Calculated properties

palladium(II) hexafluoroantimonate (PdSb2F12) in P-1
functional: DFT-HSE06
high-frequency dielectric constant: 2.28
refraction index: 1.51
birefringence magnitude: 0.072
electronic zero-frequency reflectivity R(0): 0.041
electronic polarizability: 14.6 Å³ per formula unit

iodic acid (HIO3) in P212121
functional: r2SCAN+rVV10 and r2SCAN
longitudinal e_max: 0.67 C/m2
effective d_33 along the optimum direction: 15.2 pC/N
largest piezoelectric shear constant d: 33.7 pC/N
magnitude of the hydrostatic piezoelectric coefficient d_h: 0.0 pC/N
maximum longitudinal piezoelectric voltage coefficient g_33*: 154 mV m/N
highest thickness coupling coefficient k_t²: 8.4 %

HfNBr in Pmmn, at 600 K
functional: r2SCAN+rVV10
50% thermal conductivity accumulation frequency at 100 nm grain size: 109 cm⁻¹
90% thermal conductivity accumulation frequency at 100 nm grain size: 539 cm⁻¹

KDy(CO3)2 in C2/c
functional: DFT-r2SCAN
remark: without LO-TO splitting
maximum zone-center phonon frequency (no LO-TO splitting): 1533 cm⁻¹